Simulation summary

r²SCAN run on SnBiF5 (space group Cm) finished: E above hull = 67 meV atom⁻¹, E_coh = 3.88 eV per atom, density ρ = 6.45 g cm⁻³, heat of formation with spin-orbit effects included = -2.367 eV per atom